Calculated properties

According to r2SCAN+rVV10, a cluster of 4 Mn atoms on pristine, unpassivated wurtzite ZnO(101̄0) (lowest form found, unreacted with the surface) (remark: this method missed its lab check; rests on an intact structure that is metastable against reacting with the surface) has a binding energy per atom relative to free atoms (positive = bound) of 2.58 eV and an E_frag (2 + 2 atoms, fragments adsorbed) of -0.25 eV.